Simulation summary

crystal; symmetry; theory; remark; ΔH_mix relative to CdF2 (Fm-3m) and CdH2 (Fm-3m) [meV/atom]
Cd4H5F3; P-43m; PET-MAD-S 1.6 (machine-learned potential); doubtful: the cell and its end members may not have kept one structure; 69.12
Cd2HF3; Pn-3m; PET-MAD-S 1.6 (machine-learned potential); doubtful: the cell and its end members may not have kept one structure; 30.32